SrTlO2Br (space group P21/m, No. 11)
functional: HSE03
theoretical smallest direct gap: 3.490 eV

CaMg3(10-11) slab (space group P63/mmc, No. 194), 3.9 Å thick film
functional: MS-PBEl
work function: 3.05 eV

BaCo2Ga5(010) slab (space group Immm, No. 71), 6.9 Å thick film
functional: HSE06 hybrid DFT
theoretical band gap: 0.00 eV

ZrPtSi2(001) slab (space group Cmcm, No. 63), 7.8 Å thick film
functional: r2SCAN meta-GGA
density of states within about 0.2 eV of the Fermi level: 0.506 states/eV per atom

Ca2Cu4Zn3Al (space group P-4m2, No. 115), neutral copper antisite on the zinc site (4-fold site), cell size N_atoms = 30
functional: HISS
density of states within about 0.4 eV of the Fermi level: 0.341 states/eV per atom

AgCrTiS4 (space group P2/m, No. 10), substitutional cadmium impurity at the silver site (site 1 of 2), 1-in-4 replacement
functional: mBEEF
remark: doubtful: it includes the strain energy of another functional's geometry
substitution energy: -0.43 eV

Ti3Ru2Sn3 (space group P-62m, No. 189)
functional: r2SCAN meta-GGA
formation energy: -0.42 eV/atom

strontium pyrovanadate(110) slab (space group C2/m, No. 12), 17.6 Å thick film
functional: HSE06 hybrid DFT
mean distance to the nearest neighbour: 1.825 Å
distance between the film's outermost nuclei: 16.36 Å
shortest distance between two atoms: 1.660 Å

MnPt4Co4 (space group I4/mmm)
functional: PBEsol+DMFT
largest lasting moment of a d shell in the paramagnet: 3.677 μB
largest instantaneous moment of a d shell: 3.826 μB

Fr2PtTe2 (space group Immm), neutral Fr vacancy, 35-atom cell, from the pure elements
functional: MS-PBEl
remark: doubtful: it includes the strain energy of another functional's geometry
formation energy: 1.54 eV

Ag3HfF7 (space group Cm)
functional: SevenNet-l3i5 (machine-learned potential)
bulk modulus: 25 GPa

YRhZn, (10-10) slab, ca. 12 Å thick, in the ordered crystal's own setting, outermost Rh sites occupied by Co
functional: r2SCAN meta-GGA
density of states within about 0.2 eV of the Fermi level: 0.444 states/eV per atom

NaLiZnSe2 (space group C2/m), (010) surface, 8.1 Å film
functional: SevenNet-0 (machine-learned potential)
surface energy: 0.38 J/m2

Ti6NO (space group P-31c, No. 163), neutral oxygen vacancy, 64-atom host supercell, chemical potentials taken from the elemental phases
functional: r2SCAN meta-GGA
formation energy: 6.29 eV

Mn13Si3 (space group Pm-3m, No. 221), substitutional iron impurity at the manganese site (site 2 of 4), 1-in-26 replacement
functional: DFT (PBEsol)
remark: doubtful
density of states within about 0.4 eV of the Fermi level: 1.127 states/eV per atom
spin polarisation near the Fermi level: 44.07 %
net spin moment of the cell: 12.13 μB
largest spin moment on one atom: 2.135 μB

LaTa2Fe3 (space group P4/mmm)
functional: PET-OMat-S (machine-learned potential)
remark: without LO-TO splitting
highest zone-center phonon frequency: 261 cm-1

ZnGa2SiAs4 (space group I-42m, No. 121)
functional: DFT-LDA
bulk modulus: 76 GPa

Pt3Al (space group P4/mbm), Ag substituting for Al, 1 in 8
functional: r2SCAN meta-GGA
density of states within about 0.4 eV of the Fermi level: 0.601 states/eV per atom

Mg2InCr3S8 (space group R-3m, No. 166), substitutional phosphorus impurity at the sulfur site (next to 3 Cr and 1 Mg), 1-in-16 replacement
functional: r2SCAN meta-GGA
remark: not the ground state
net spin moment of the cell: 17 μB
largest spin moment on one atom: 2.908 μB

Nb2TiC3 (space group C2/m, No. 12), substitutional oxygen impurity at the carbon site (site 1 of 2), 1-in-18 replacement
functional: SevenNet-l3i5 (machine-learned potential)
substitution energy: -2.24 eV

BaYAgTe3 (space group Cmcm, No. 63), substitutional bismuth impurity at the tellurium site (3-fold site), 1-in-18 replacement
functional: HSE06 hybrid DFT
remark: doubtful
substitution energy: 2.57 eV

AgSbO3 (space group C2/m), Bi substituting for Sb, 1 in 6
functional: DD-RSH-CAM
theoretical widest gap near the Fermi level: 2.941 eV
theoretical gap between filled and empty levels: 2.941 eV
observed: undoped AgSbO3 (phase not stated): band gap = 2.3 eV

BeZnS2 (space group P-4m2), Cl substituting for S, 1 in 16
functional: PET-OMat-S (machine-learned potential)
substitution energy: 0.87 eV

Y3Fe4Ga4(001) slab (space group I-43m, No. 217), 10.9 Å thick film
functional: HSE12
remark: doubtful
work function: 4.58 eV

BeCd3Te4 (space group I-42m), (100) surface, 12.5 Å film
functional: DFT (PBEsol)
electron affinity: 4.67 eV

TaRuCoAl (space group F-43m, No. 216)
functional: r2SCAN meta-GGA
lattice constant a: 6.060 Å

β-silver aluminum oxide, substitutional calcium impurity at the silver site, 1-in-8 replacement
functional: DFT-LDA
remark: doubtful: it includes the strain energy of another functional's geometry
substitution energy: -5.03 eV

NbCrN (space group P4/nmm), (101) surface, 8.3 Å film
functional: DFT (PBEsol)
density of states within about 0.2 eV of the Fermi level: 0.795 states/eV per atom

Ag2CrO2(10-10) slab (space group P-3m1, No. 164), 10.1 Å thick film
functional: PBEsol+U
remark: doubtful: it includes the strain energy of another functional's geometry
surface energy: 1.14 J/m2

YNi4Ga6 (space group P-6m2, No. 187), neutral nickel vacancy (9-fold site), 33-atom host supercell, chemical potentials taken from the elemental phases
functional: DFT (PBEsol)
formation energy: 0.86 eV

yttrium tetraboride (space group P4/mbm, No. 127), substitutional lanthanum impurity at the yttrium site, 1-in-8 replacement
functional: HSE06 hybrid DFT
density of states within about 0.4 eV of the Fermi level: 0.097 states/eV per atom

Ba4HfSn2RuO12 (space group R-3m, No. 166)
functional: N12
net magnetic moment: 0.10 μB/atom